Simulation summary

Calculations on VNb5Sn2 (space group P-4m2) (+1.6% biaxial strain in the (100) plane, other dimensions held) with PET-OMat-S (machine-learned potential) yield a strain energy per atom of 8.698 meV atom⁻¹ and a half-trace of the in-plane stress tensor (compression negative) of 4.589 GPa. With SevenNet-0 (machine-learned potential), we obtain for Nb2Co (space group P-3m1) (-3% biaxial strain in the (0001) plane, other dimensions held) a strain energy per atom of 38.44 meV atom⁻¹ and a half-trace of the in-plane stress tensor (compression negative) of -13.86 GPa. With PET-OMat-S (machine-learned potential), we obtain for ZnY₂Pd₃ (space group P4/mmm, No. 123) (-1% isotropic strain within the (001) plane) a strain energy per atom of 1.226 meV atom⁻¹ and a half-trace of the in-plane stress tensor (compression negative) of -1.026 GPa. Calculations on Cd₅Zn₂S₆Se (space group R3m, No. 160) (-3% axial strain along [0001] at fixed cross-section) with Stillinger-Weber (force field) yield a strain energy per atom of 9.089 meV atom⁻¹ and a longitudinal stress in uniaxial tension (+) or compression (−) of -4.182 GPa. With PET-MAD-S 1.6 (machine-learned potential), we obtain for a sheet of Sn₂SSe (isotropic in-plane strain of +1.5%) (remark: doubtful: it relaxed to a cell whose proportions differ from the given one's by over 8%) a strain energy per atom of 2.490 meV atom⁻¹ and a mean in-plane stress (σxx + σyy)/2 (negative in compression) of 0.553 N/m. Calculations on anatase TiO₂ (-3% isotropic strain within the (001) plane) with PBEsol yield a strain energy per atom of 17.52 meV atom⁻¹ and a half-trace of the in-plane stress tensor (compression negative) of -8.050 GPa. Calculations on Ce₂CuRuSi₂ (space group P-4m2, No. 115) (+1.5% isotropic strain within the (001) plane) with SevenNet-l3i5 (machine-learned potential) yield a strain energy per atom of 3.753 meV atom⁻¹ and a half-trace of the in-plane stress tensor (compression negative) of 2.054 GPa. Calculations on Sc₂OS₂ (space group P4/nmm, No. 129) (+1.2% isotropic strain within the (001) plane) with SevenNet-0 (machine-learned potential) yield a strain energy per atom of 2.866 meV atom⁻¹ and a half-trace of the in-plane stress tensor (compression negative) of 2.150 GPa. With PET-OMat-S (machine-learned potential), we obtain for In5GaP4Sb2 (space group Cm) (+0.8% biaxial strain in the (001) plane) a strain energy per atom of 1.038 meV atom⁻¹ and a half-trace of the in-plane stress tensor (compression negative) of 0.695 GPa. With PET-OMat-S+D3(BJ) (machine-learned potential), we obtain for Ba₃Sr₅Ti₈O₂₄ (space group P4/mmm, No. 123) (+3% isotropic strain within the (110) plane) a strain energy per atom of 21.02 meV atom⁻¹ and a half-trace of the in-plane stress tensor (compression negative) of 8.651 GPa. With PBEsol, we obtain for CdHg₃S₄ (space group R3m, No. 160) (under uniaxial strain of +1.6% in the [1-100] direction) a strain energy per atom of 0.892 meV atom⁻¹ and a longitudinal stress in uniaxial tension (+) or compression (−) of 0.759 GPa. With MACE-MPA-0 (machine-learned potential), we obtain for Cu₃AsS₄ (space group P-43m, No. 215) (-2.4% isotropic strain within the (001) plane) a strain energy per atom of 4.078 meV atom⁻¹ and a half-trace of the in-plane stress tensor (compression negative) of -1.457 GPa. With PBEsol, we obtain for 3R β-CuCNS (-2% isotropic strain within the (10-10) plane) a strain energy per atom of 6.561 meV atom⁻¹ and a half-trace of the in-plane stress tensor (compression negative) of -2.938 GPa. Calculations on Y3ZrRh4 (space group P4/mmm) (-1% biaxial strain in the (001) plane) with PBEsol (remark: doubtful) yield a strain energy per atom of 2.785 meV atom⁻¹. With SevenNet-l3i5 (machine-learned potential), we obtain for FeNi₄Zn₃ (space group P4/mmm, No. 123) (-1% isotropic strain within the (001) plane) a strain energy per atom of 0.747 meV atom⁻¹ and a half-trace of the in-plane stress tensor (compression negative) of -1.035 GPa. With MS2, we obtain for Ga2AlAs3 (space group I-4m2) (-2.4% biaxial strain in the (001) plane) a strain energy per atom of 11.07 meV atom⁻¹ and a half-trace of the in-plane stress tensor (compression negative) of -3.331 GPa.